Calculated properties

NbNi₄ in I4/m, tetragonal by DFT (LDA) -> D(E) averaged from about 0.2 eV below to about 0.2 eV above E_F 1.163 states/eV per atom
Zr₂InN in R3̄m, rhombohedral by PET-OMAD-S (machine-learned potential) -> C44 60.49 GPa, Poisson's ratio (Voigt–Reuss–Hill average) 0.281, isotropic aggregate V_P 5.306 km/s, polycrystalline shear wave velocity 2.928 km/s, elastic-constant Debye temperature T_D 377.3 K
LaPt4Zn in F-43m by DFT-r2SCAN -> a-axis length 7.614 angstrom, crystal density 14.82 g/cm³, average distance from each atom to its closest neighbor 2.833 angstrom
WHfMoO₆ in P312, trigonal by DFT (LDA) (remark: doubtful) -> average volume per atom 11.0 A^3/atom
BeCd₃Te₄ in Amm2, orthorhombic by SCAN+rVV10 -> formation enthalpy -0.38 eV atom⁻¹
Ta₅V₂ in R3̄m, rhombohedral by DFT (LDA) -> average volume per atom 16.0 A^3/atom
Sr₂AsBr in C2/m, monoclinic by DFT-r2SCAN -> ω_max(Γ) of the simulation cell 169.0 cm^-1
BeZnSe₂ in Pmn2₁, orthorhombic by DFT-r2SCAN -> orientationally averaged electronic relative permittivity ε_r,∞ 5.986, direction-averaged n(0) 2.447
ZrIr₇ in Fm3̄m, cubic by MACE-MPA-0 (machine-learned potential) -> formation enthalpy -0.33 eV atom⁻¹
CaMgAsBr in P4/nmm, tetragonal by optB88-vdW (remark: without LO-TO splitting) -> highest-frequency Γ mode without LO–TO splitting 280 cm^-1
In4Ga2Sb3As3 in P3m1 by DFT-HSE06 (remark: doubtful: it includes the strain energy of another functional's geometry) -> formation enthalpy -0.26 eV atom⁻¹
CdGaAlSSe₃ in P1, triclinic, ε_biax = -1% in the (001) plane by DFT-HSE06 -> minimum optical phonon frequency ω_min at the Γ point (imaginary modes negative) 66.77 cm^-1
Fe2P-type Pd₂Ge, -3% (0001) biaxial strain, out-of-plane dimension fixed by LAK -> D(E) averaged from about 0.2 eV below to about 0.2 eV above E_F 0.209 states/eV per atom, elastic strain energy 30.17 meV per atom, average in-plane stress (σ_xx + σ_yy)/2 (tensile > 0) -10.91 GPa
SrHOI in P63mc by r2SCAN+D4 -> average volume per atom 22.5 A^3/atom
TiZr₄ in I4/m, tetragonal by DFT-HSE06 -> average volume per atom 22.1 A^3/atom
NbMn4Cd in F-43m by MS-B86bl (remark: doubtful) -> average volume per atom 13.2 A^3/atom
BaSr₂GaO in P4/mmm, tetragonal by DFT-PBEsol -> D(E) averaged from about 0.2 eV below to about 0.2 eV above E_F 0.777 states/eV per atom, arithmetic mean of the Voigt and Reuss shear moduli 24.61 GPa, Young's modulus E in the Hill approximation 61.43 GPa, C11 69.55 GPa, C12 38.01 GPa, C13 18.35 GPa
GeSiC₂ in R3m, rhombohedral, under uniaxial strain of -1% in the [0001] direction by DFT-r2SCAN -> minimum optical phonon frequency ω_min at the Γ point (imaginary modes negative) 174.2 cm^-1, isotropic average of the lattice thermal conductivity tensor at 300 K 202.9 W/m-K, phonon thermal conductivity perpendicular to the c-axis at 300 K 233.8 W/m-K, lattice thermal conductivity in the c direction at 300 K 141.2 W/m-K, lattice thermal conductivity (κ_xx + κ_yy + κ_zz)/3 at 300 K with one isotope per element 268.6 W/m-K
LiMgLaPd2 in I-4m2, -0.8% uniaxial strain along [100] by DFT-r2SCAN -> average volume per atom 20.4 A^3/atom
Y₂Ag₂Se₃S in Cm, monoclinic, under 4 GPa by DFT-r2SCAN -> a-axis length 14.09 angstrom, lattice parameter b 4.111 angstrom, lattice parameter c 6.899 angstrom, crystal density 5.901 g/cm³, average distance from each atom to its closest neighbor 2.598 angstrom, shortest Y–neighbor distance in the first coordination shell 2.718 angstrom
Co₈N in Fm3̄m, cubic, +4.5% [001]/[110] shear strain by DFT-r2SCAN (remark: without LO-TO splitting) -> highest-frequency Γ mode without LO–TO splitting 524 cm^-1
BaAu₂Sb₂ in P2₁/m, monoclinic by optB86b-vdW -> D(E) averaged from about 0.2 eV below to about 0.2 eV above E_F 0.349 states/eV per atom
CoSnSi in F-43m, on the lattice of CoAlSi by DFT-r2SCAN -> D(E) averaged from about 0.2 eV below to about 0.2 eV above E_F 0.321 states/eV per atom, average Fermi velocity 8.264 10⁵ m/s, max. atomic spin moment m_s 0.000 μ_B, isotropically averaged Drude plasma energy 6.618 eV, product of resistivity and electron mean free path, averaged over directions 9.580 10⁻¹⁶ Ω m²
SrCa₂CuN in P4/mmm, tetragonal by DFT-HSE06 -> calculated energy gap 0.00 eV
Nb2MoAu2 in I4/mmm by DFT-PBEsol -> D(E) averaged from about 0.2 eV below to about 0.2 eV above E_F 0.545 states/eV per atom, arithmetic mean of the Voigt and Reuss shear moduli 73.48 GPa, Young's modulus E in the Hill approximation 197.9 GPa, C11 297.4 GPa, C12 187.4 GPa, C13 165.0 GPa
ScAgSSe in R-3m by DFT-HSE06 -> calculated minimum vertical band gap 2.463 eV, hole effective mass (harmonic mean over directions) 0.862 m₀
Pd₃MgIn₂ in P3̄m1, trigonal by DFT-r2SCAN -> average volume per atom 16.9 A^3/atom
open-framework silicon (Si24), under uniaxial strain of +1.6% in the [010] direction by DFT-HSE06 -> calculated energy gap 1.08 eV [measured: unstrained Si (orthorhombic o-Si24 (CAS zeolite type), Cmcm): band gap = 1.3 eV (quasidirect, approximate)]
V₂GaC MAX phase, under uniaxial strain of +1.2% in the [112̄0] direction by DFT-PBEsol -> minimum optical phonon frequency ω_min at the Γ point (imaginary modes negative) 99.30 cm^-1
MnCuF₆ in R3̄, rhombohedral by DFT-PBEsol (remark: not the ground state) -> minimum optical phonon frequency ω_min at the Γ point (imaginary modes negative) 112.6 cm^-1
CoNiCuAl3 in P3m1 by DFT-r2SCAN -> phonon contribution to the basal-plane electrical resistivity at 300 K 7.932 micro-ohm cm, phonon-induced electrical resistivity in the c direction at 300 K 9.579 micro-ohm cm, EPC constant λ 0.196, electron mean free path (EMFP) at 300 K 20.14 nm
PtAuAg₂ in R3m, rhombohedral by EAM (force field) -> average volume per atom 16.3 A^3/atom